Formula & Symmetry & Functional & Result \\
\hline
CsAcNb$_{2}$O$_{7}$ & #123 & DFT-r2SCAN & Cs 5p orbital occupancy per atom 6.0; cesium 5p band centre (filled states only, valence band top at zero) -6.58 eV; Ac 6d orbital occupancy per atom 1.0; actinium 6d band centre (filled states only, valence band top at zero) -2.65 eV; Ac 5f orbital occupancy per atom 0.4; actinium 5f band centre (filled states only, valence band top at zero) -2.16 eV \\
Pd$_{9}$Cu$_{2}$In & #123 & DFT-r2SCAN & Pd 4d orbital occupancy per atom 9.3; Pd 4d-band center vs. E$_{F}$ (occupied states) -2.62 eV; Cu 3d orbital occupancy per atom 9.8; Cu 3d-band center vs. E$_{F}$ (occupied states) -2.09 eV; In 5s orbital occupancy per atom 1.1; In 5s-band center vs. E$_{F}$ (occupied states) -6.30 eV \\
LaCu$_{2}$GaSi & #129 & DFT-r2SCAN & Ga 4s orbital occupancy per atom 1.2; Ga 4s-band center vs. E$_{F}$ (occupied states) -6.29 eV; Ga 4p orbital occupancy per atom 2.4; Ga 4p-band center vs. E$_{F}$ (occupied states) -2.90 eV; Si 3p orbital occupancy per atom 3.3; Si 3p-band center vs. E$_{F}$ (occupied states) -2.84 eV \\
La$_{2}$IrSi & #38 & DFT-r2SCAN & La 5d orbital occupancy per atom 2.1; La 5d-band center vs. E$_{F}$ (occupied states) -2.11 eV; La 4f orbital occupancy per atom 0.2; La 4f-band center vs. E$_{F}$ (occupied states) -1.58 eV; Ir 5d orbital occupancy per atom 8.0; Ir 5d-band center vs. E$_{F}$ (occupied states) -2.60 eV \\
MgNi$_{2}$Si & #194 & DFT-r2SCAN & Ni 3d orbital occupancy per atom 9.0; Ni 3d-band center vs. E$_{F}$ (occupied states) -2.09 eV; Si 3p orbital occupancy per atom 3.3; Si 3p-band center vs. E$_{F}$ (occupied states) -4.08 eV \\
Cs$_{2}$Pu$_{3}$O$_{6}$ & #12 & r2SCAN+U & Cs 5p orbital occupancy per atom 5.9; cesium 5p band centre (filled states only, valence band top at zero) -10.08 eV; Pu 6d orbital occupancy per atom 1.3; plutonium 6d band centre (filled states only, valence band top at zero) -4.40 eV; Pu 5f orbital occupancy per atom 5.1; plutonium 5f band centre (filled states only, valence band top at zero) -1.29 eV \\
PdS$_{6}$Br$_{2}$ & #2 & r2SCAN+rVV10 & Pd 4d orbital occupancy per atom 8.9; palladium 4d band centre (filled states only, valence band top at zero) -2.44 eV; S 3p orbital occupancy per atom 4.0; Br 4p orbital occupancy per atom 5.4; bromine 4p band centre (filled states only, valence band top at zero) -2.05 eV \\
Hg$_{2}$ZnTe$_{3}$ & #9 & r2SCAN+rVV10 & Hg 5d orbital occupancy per atom 10; mercury 5d band centre (filled states only, valence band top at zero) -7.01 eV; Zn 3d orbital occupancy per atom 10; zinc 3d band centre (filled states only, valence band top at zero) -7.13 eV; Te 5s orbital occupancy per atom 1.9; tellurium 5s band centre (filled states only, valence band top at zero) -11.32 eV \\
RuRhP & #62 & DFT-r2SCAN & Ru 4d orbital occupancy per atom 7.2; Ru 4d-band center vs. E$_{F}$ (occupied states) -3.16 eV; Rh 4d orbital occupancy per atom 8.2; Rh 4d-band center vs. E$_{F}$ (occupied states) -2.60 eV; P 3p orbital occupancy per atom 3.3; P 3p-band center vs. E$_{F}$ (occupied states) -5.66 eV \\
Sr$_{4}$SBr$_{6}$ & #137 & r2SCAN+rVV10 & S 3p orbital occupancy per atom 5.5; sulfur 3p band centre (filled states only, valence band top at zero) -0.12 eV; Br 4p orbital occupancy per atom 5.8; bromine 4p band centre (filled states only, valence band top at zero) -1.73 eV \\
Rb$_{2}$KSbF$_{6}$ & #146 & DFT-r2SCAN & Sb 5p orbital occupancy per atom 1.2; antimony 5p band centre (filled states only, valence band top at zero) -4.58 eV; F 2p orbital occupancy per atom 5.7; fluorine 2p band centre (filled states only, valence band top at zero) -3.31 eV \\
Ba$_{4}$Pd$_{2}$PtO$_{10}$ & #14 & DFT-r2SCAN & Ba 5p orbital occupancy per atom 5.9; barium 5p band centre (filled states only, valence band top at zero) -11.18 eV; Pd 4d orbital occupancy per atom 7.9; palladium 4d band centre (filled states only, valence band top at zero) -3.76 eV; Pt 5d orbital occupancy per atom 7.7; platinum 5d band centre (filled states only, valence band top at zero) -3.87 eV \\
FeGeSbO$_{6}$ & #102 & r2SCAN+U & Sb 5s orbital occupancy per atom 0.7; antimony 5s band centre (filled states only, valence band top at zero) -8.61 eV; Sb 5p orbital occupancy per atom 1.1; antimony 5p band centre (filled states only, valence band top at zero) -5.16 eV; O 2p orbital occupancy per atom 5.1; oxygen 2p band centre (filled states only, valence band top at zero) -3.00 eV \\
CsNaTiTe$_{3}$ & #15 & r2SCAN+rVV10 & Te 5p orbital occupancy per atom 4.8; tellurium 5p band centre (filled states only, valence band top at zero) -2.03 eV \\
ZrTi$_{2}$Al & #38 & DFT-r2SCAN & Zr 4d orbital occupancy per atom 3.3; Zr 4d-band center vs. E$_{F}$ (occupied states) -1.58 eV; Ti 3d orbital occupancy per atom 2.9; Ti 3d-band center vs. E$_{F}$ (occupied states) -1.14 eV; Al 3p orbital occupancy per atom 2.5; Al 3p-band center vs. E$_{F}$ (occupied states) -2.30 eV \\
V$_{3}$AlC & #63 & DFT-r2SCAN & V 3d orbital occupancy per atom 3.9; V 3d-band center vs. E$_{F}$ (occupied states) -2.15 eV; Al 3p orbital occupancy per atom 2.5; Al 3p-band center vs. E$_{F}$ (occupied states) -2.97 eV; C 2p orbital occupancy per atom 3.3; C 2p-band center vs. E$_{F}$ (occupied states) -4.50 eV \\
Cs2UI4Cl2 & C2/m & r2SCAN+U & Cs 5p orbital occupancy per atom 6.0; cesium 5p band centre (filled states only, valence band top at zero) -7.60 eV; U 6d orbital occupancy per atom 2.3; U 5f orbital occupancy per atom 2.8; uranium 5f band centre (filled states only, valence band top at zero) -0.84 eV; I 5p orbital occupancy per atom 5.4 \\
C$_{14}$H$_{7}$N$_{3}$O$_{6}$ & #13 & r2SCAN+rVV10 & N 2p orbital occupancy per atom 2.4; nitrogen 2p band centre (filled states only, valence band top at zero) -6.60 eV \\
La$_{4}$FeZn & #15 & DFT-r2SCAN & Zn 3d orbital occupancy per atom 9.9; Zn 3d-band center vs. E$_{F}$ (occupied states) -7.12 eV \\
Y$_{2}$Ni$_{4}$CuP$_{3}$ & #115 & DFT-r2SCAN & Y 4d orbital occupancy per atom 2.3; Y 4d-band center vs. E$_{F}$ (occupied states) -3.23 eV; Ni 3d orbital occupancy per atom 8.9; Ni 3d-band center vs. E$_{F}$ (occupied states) -2.33 eV; Cu 3d orbital occupancy per atom 9.7; Cu 3d-band center vs. E$_{F}$ (occupied states) -3.34 eV \\
NaInBr$_{3}$ & #146 & r2SCAN+rVV10 & In 5s orbital occupancy per atom 1.4; indium 5s band centre (filled states only, valence band top at zero) -3.50 eV; In 5p orbital occupancy per atom 1.2; Br 4p orbital occupancy per atom 5.5; bromine 4p band centre (filled states only, valence band top at zero) -2.38 eV \\
Chevrel-phase Mo$_{3}$Se$_{4}$ & - & DFT-r2SCAN & Mo 4d orbital occupancy per atom 5.2; Mo 4d-band center vs. E$_{F}$ (occupied states) -2.52 eV; Se 4p orbital occupancy per atom 4.3; Se 4p-band center vs. E$_{F}$ (occupied states) -3.18 eV \\
Ta$_{2}$V$_{3}$Sn & #194 & DFT-r2SCAN & Sn 5p orbital occupancy per atom 3.1; Sn 5p-band center vs. E$_{F}$ (occupied states) -3.65 eV \\
C$_{29}$H$_{33}$BNO$_{2}$P & #1 & r2SCAN+rVV10 & C 2p orbital occupancy per atom 2.9; carbon 2p band centre (filled states only, valence band top at zero) -4.73 eV; H 1s orbital occupancy per atom 0.7; hydrogen 1s band centre (filled states only, valence band top at zero) -5.21 eV; B 2p orbital occupancy per atom 2.8; boron 2p band centre (filled states only, valence band top at zero) -1.89 eV \\
Bi4CoFe3O8(AsO4)4 & P-1 & r2SCAN+U & Bi 6s orbital occupancy per atom 1.6; Bi 6s-band center vs. E$_{F}$ (occupied states) -8.54 eV; Bi 6p orbital occupancy per atom 1.2; Bi 6p-band center vs. E$_{F}$ (occupied states) -4.22 eV; Co 3d orbital occupancy per atom 6.9; Co 3d-band center vs. E$_{F}$ (occupied states) -4.40 eV \\
AcSBr & #14 & r2SCAN+rVV10 & Ac 6d orbital occupancy per atom 1.7; Ac 5f orbital occupancy per atom 0.4; actinium 5f band centre (filled states only, valence band top at zero) -1.86 eV; S 3p orbital occupancy per atom 4.6; sulfur 3p band centre (filled states only, valence band top at zero) -1.25 eV; Br 4p orbital occupancy per atom 5.3 \\
KTiPSe$_{5}$ & #12 & r2SCAN+rVV10 & K 3p orbital occupancy per atom 6.0; potassium 3p band centre (filled states only, valence band top at zero) -13.21 eV; Ti 3d orbital occupancy per atom 2.6; titanium 3d band centre (filled states only, valence band top at zero) -2.08 eV; P 3p orbital occupancy per atom 3.0; Se 4p orbital occupancy per atom 4.5 \\
CeTh$_{2}$O$_{6}$ & #164 & DFT-r2SCAN & Ce 5d orbital occupancy per atom 1.3; cerium 5d band centre (filled states only, valence band top at zero) -2.40 eV; Ce 4f orbital occupancy per atom 0.9; cerium 4f band centre (filled states only, valence band top at zero) -0.93 eV; Th 6d orbital occupancy per atom 1.3; thorium 6d band centre (filled states only, valence band top at zero) -2.56 eV \\
C$_{2}$H$_{9}$Cl$_{2}$NNiO$_{4}$ & #4 & r2SCAN+U+rVV10 & N 2p orbital occupancy per atom 3.8; nitrogen 2p band centre (filled states only, valence band top at zero) -7.70 eV; H 1s orbital occupancy per atom 0.4; hydrogen 1s band centre (filled states only, valence band top at zero) -6.68 eV; Ni 3d orbital occupancy per atom 8.2; nickel 3d band centre (filled states only, valence band top at zero) -2.43 eV \\
CeSeBr & #14 & r2SCAN+rVV10 & Ce 5d orbital occupancy per atom 1.7; Ce 4f orbital occupancy per atom 1.2; cerium 4f band centre (filled states only, valence band top at zero) -0.27 eV; Se 4p orbital occupancy per atom 4.6; selenium 4p band centre (filled states only, valence band top at zero) -2.46 eV; Br 4p orbital occupancy per atom 5.3 \\
Fr$_{2}$GeS$_{4}$ & #12 & r2SCAN+rVV10 & Ge 4s orbital occupancy per atom 1.2; germanium 4s band centre (filled states only, valence band top at zero) -9.79 eV; Ge 4p orbital occupancy per atom 2.2; S 3p orbital occupancy per atom 4.7; sulfur 3p band centre (filled states only, valence band top at zero) -2.07 eV \\
GdMgIn & #189 & DFT-r2SCAN & In 5p orbital occupancy per atom 3.1; In 5p-band center vs. E$_{F}$ (occupied states) -1.88 eV \\